DFT results

Task: estimate the r²SCAN+rVV10 on r²SCAN geometries result for cleavage through a sheet of S on Mo sites in the (110) plane of Mo [Im-3m] (3.56 S per nm² or 1 per 4 primitive cells of the plane, neutral cell, cut between atomic planes 2.23 Å apart) (remark: not checked against measurements).
Answer: W_sep(with S) − W_sep(pure) per S atom for rigid cleavage -2.28 eV, peak cohesive stress in unrelaxed cleavage, approximated by the stress at r2SCAN's peak-stress opening 32.5 GPa and relative change in peak traction compared with the pure crystal, estimated at the r2SCAN peak opening -21.6 %

Q: What does r²SCAN on rescaled PBEsol geometries give for (0001) cleavage through a layer of substitutional S on Co sites in hexagonal cobalt [P63/mmc] (4.78 S per nm² or 1 per 4 primitive cells of the plane, neutral cell, cut between atomic planes 1.98 Å apart) (remark: not checked against measurements)?
A: The W_sep(with S) − W_sep(pure) per S atom for rigid cleavage is -1.71 eV, the maximum traction under rigid separation (estimated at the PBEsol peak-traction opening) is 24.2 GPa and the peak traction change Δσ_max/σ_max,0 relative to the pure crystal (estimated at the PBEsol peak opening) is -30.2 %.

Q: What does RPBE on rescaled r²SCAN geometries give for (111) cleavage through a layer of substitutional S on Al sites in cubic aluminum [Fm-3m] (3.63 S per nm² or 1 per 4 primitive cells of the plane, neutral cell, cut between atomic planes 2.30 Å apart) (remark: not checked against measurements)?
A: The W_sep(with S) − W_sep(pure) per S atom for rigid cleavage is -0.90 eV, the peak cohesive stress in unrelaxed cleavage, approximated by the stress at r2SCAN's peak-stress opening is 7.70 GPa and the relative change in peak traction compared with the pure crystal, estimated at the r2SCAN peak opening is -28.8 %.

Task: estimate the r²SCAN+rVV10 on r²SCAN geometries result for (111) cleavage through a layer of substitutional S on Cu sites in cubic copper [Fm-3m] (4.52 S per nm² or 1 per 4 primitive cells of the plane, neutral cell, cut between atomic planes 2.06 Å apart) (remark: not checked against measurements).
Answer: W_sep(with S) − W_sep(pure) per S atom for rigid cleavage -1.39 eV, peak cohesive stress in unrelaxed cleavage, approximated by the stress at r2SCAN's peak-stress opening 16.9 GPa and relative change in peak traction compared with the pure crystal, estimated at the r2SCAN peak opening -29.9 %